{"formula": "monolayer of GaSe atop a polar Ga₂Se₃ monolayer isostructural with α-In₂Se₃", "case": "1×1 on 1×1 supercell, polar layer strained to match, on reversing its polarization from pointing away from GaSe to pointing toward it", "xc": "HSE06 on r²SCAN+rVV10 geometries", "remark": "not checked against measurements", "change in the valence band discontinuity ΔEv (GaSe minus polar layer) [eV]": -1.267, "Δ[⟨φ⟩(GaSe atoms) − ⟨φ⟩(polar-layer atoms)] [V]": 1.300}
{"formula": "non-crystalline In-Ga oxide of metal composition In:Ga = 1:1", "case": "O atom (bonded to 1 In and 2 Ga; 3.28 Å from the defect) at an O vacancy (charge 0; the missing O was bonded to 2 In and 1 Ga; nearest metals In at 1.8 Å, In at 2.3 Å, Ga at 3.0 Å, Ga at 3.1 Å and Ga at 3.3 Å)", "xc": "HSE06 on r²SCAN geometries", "remark": "such values missed their lab check; a learned potential made the glass; the sign means little, as η is near 1", "¹⁷O quadrupole coupling C_Q (eQV_zz/h) [MHz]": 5.25}
{"formula": "gas-phase reaction P(NEtMe)3 → PH(NEtMe)2 + MeN=CHMe", "xc": "transition-state theory on ωB97M(2)//PBE0-D3(BJ)", "remark": "not checked against measurements", "log10[k∞(200 °C)/s⁻¹]": -17.2, "log10[k∞(300 °C)/s⁻¹]": -11.8, "log10[k∞(400 °C)/s⁻¹]": -8.0}
{"formula": "amorphous In-Ga-Zn oxide (In:Ga:Zn = 2:1:1)", "case": "Ga atom (bonded to 4 O; 3.97 Å from the defect) at an O vacancy holding one H (charge +1; as H on metal; the missing O was bonded to 2 In, 1 Ga and 1 Zn; nearest metals In at 2.1 Å, Zn at 2.2 Å, In at 2.2 Å, Ga at 2.5 Å and Zn at 3.0 Å)", "xc": "r2SCAN meta-GGA", "remark": "such values missed their lab check; a learned potential made the glass; the sign means little, as η is near 1", "quadrupole interaction constant C_Q of the ⁷¹Ga nucleus [MHz]": 20.2, "quadrupolar asymmetry parameter ηQ": 0.94}
{"formula": "amorphous phase of In-Ga-Zn-O with 1:3:2 cation stoichiometry", "case": "O atom (bonded to 4 Zn; 2.38 Å from the defect) at an O vacancy holding two H (charge 0; as two H on metals; the missing O was bonded to 1 In, 1 Ga and 2 Zn; nearest metals Zn at 1.7 Å, Ga at 1.9 Å, Zn at 2.3 Å, In at 2.4 Å and Zn at 3.5 Å)", "xc": "r2SCAN meta-GGA", "remark": "not checked against measurements; a learned potential made the glass; with the core hole its sign may differ", "ΔEB(O 1s, initial state) with respect to the pristine-film O average [eV]": -0.26, "ΔEB(O 1s, initial state) with respect to the same site in the defect-free cell [eV]": 0.40}
{"formula": "Ru(0001) surface with a 1/4 ML p(2×2) oxygen adlayer in hcp hollow sites", "case": "surface O atom (bonded to 2 Ru, and to Ge of the adsorbate; 0.5 Å above the adsorbate-free surface's top heavy atom) beside reacted GeCl4 (split into Cl2Ge (on O and Ru) and 2 × Cl (on Ru)), adsorption density 0.99 nm⁻²", "xc": "r²SCAN+rVV10", "remark": "other products may be lower", "min. O-Ru bond distance [Å]": 2.12, "length of the longest oxygen–ruthenium bond [Å]": 2.21, "bond length between surface O and adsorbate Ge [Å]": 1.84}
{"formula": "AlN₃Ti₄", "sg": "P6₃/mmc", "case": "at the r2SCAN equilibrium geometry", "xc": "LAK + Boltzmann transport with a constant mean free path", "remark": "not checked against measurements", "[ρ(B) − ρ(0)]/ρ(0) (orbital, B ⊥ J, mean of three axes, Bλ = 100 T nm) [%]": 4.7, "[ρ(B) − ρ(0)]/ρ(0) (orbital, B ⊥ J, mean of three axes, Bλ = 1000 T nm) [%]": 120, "three-axis-averaged longitudinal orbital magnetoresistance at Bλ = 100 T·nm [%]": 1.2, "three-axis-averaged longitudinal orbital magnetoresistance at Bλ = 1000 T·nm [%]": 21}
{"formula": "the gas-phase dissociative ionization e⁻ + PH(OH) → PH + OH⁺ + 2 e⁻", "xc": "r²SCAN-D4//ωB97X-D3(BJ)", "remark": "not checked against measurements", "0 K thermochemical limit for the reaction [eV]": 16.71}